Calculated properties

intermetallic Ni6Cu2SnPb11 in Pm, No. 6 was studied in GGA-PBEsol, where its N(E) within ~0.4 eV of EF equals 0.512 states/eV per atom. Ta11W in Cmmm (+1.5% biaxial strain in the (001) plane) was studied in BEEF-vdW, where its N(E) within ~0.4 eV of EF equals 1.253 states/eV per atom.